Calculated properties

Within PBEsol, Au3Pb [No. 221] (with the lattice vectors of Pd3Pb) is found to have an average DOS within approximately ±0.2 eV of the Fermi level of 0.324 states/eV per atom.
Within r²SCAN, N3TiZr2 [No. 164] is found to have an average DOS within approximately ±0.2 eV of the Fermi level of 0.342 states/eV per atom, an intraband plasma frequency ωp (E ∥ c) of 7.279 eV, a direction-averaged resistivity scaling figure of merit (ρ0λ) of 8.400 10⁻¹⁶ Ω m², a basal-plane ρλ of 8.473 10⁻¹⁶ Ω m² and an out-of-plane (c-axis) ρλ product of 8.259 10⁻¹⁶ Ω m².